DFT results

According to PBEsol, the hexagonal Ac₃Mg₃Ni₂Zn(112̄1) surface (P6̄2m) (non-spin-polarized) has a surface formation energy of 0.90 J/m^2.
According to r²SCAN, the (10-1) surface of Ba2PdSi (P21/m) has a surface formation energy of 0.53 J/m^2.
According to r2SCAN+rVV10, the monoclinic RhBiSb(111̄) surface (P2₁/c) has a surface formation energy of 1.19 J/m^2.
According to r²SCAN, the cubic Mg₆TiO₈(100) surface (Fm3̄m) has a surface formation energy of 1.06 J/m^2.